Crystal, System, Theory, Remark, Result
AlN(0001) slab with three F adatoms per four first-layer Al atoms, "surface Al atom (bonded to F and 3 N; 1.7 Å below the adsorbate-free surface's top heavy atom) beside intact adsorbed AlMe2Cl, coverage 1.00 per nm²", r2SCAN ΔSCF on r2SCAN+rVV10 geometries, "its lab check passed, but had no case like this; the slab has an unscreened polarization field; the slab's own field lowers the top's lines by roughly 0.55 eV against the substrate's; at best metastable, as a reacted form is lower; a bond of the surface opens", core-level Al 2p3/2 binding-energy shift (relative to the substrate's own line) -0.23 eV; initial-state part of the Al 2p3/2 shift (relative to the substrate's own line) -0.64 eV
"α-Al2O3(1-102) after hydroxylation, with 4.1 OH/nm² in terminal and 4.1 OH/nm² in bridging positions", "surface Al atom (bonded to 5 O, and to N of the adsorbate; 1.6 Å below the adsorbate-free surface's top heavy atom) beside intact adsorbed pyridine, coverage 0.82 per nm²", PBEsol ΔSCF on r2SCAN+rVV10 geometries, -, core-level Al 2p3/2 binding-energy shift (relative to the substrate's own line) 0.11 eV